* Cu3 Nd4 Sb8 (space group P-42m, no. 111): r²SCAN shear modulus μ 34 GPa, elastic modulus 87 GPa
* Ga2 S1 Te2 (space group Cc, no. 9): r2SCAN+rVV10 shear modulus μ 19 GPa, elastic modulus 48 GPa
* K1 Sc17 Se25 (space group P1, no. 1): r²SCAN shear modulus μ 16 GPa, elastic modulus 39 GPa
* TiTa4C5 (space group R-3m): r²SCAN shear modulus μ 228 GPa, elastic modulus 552 GPa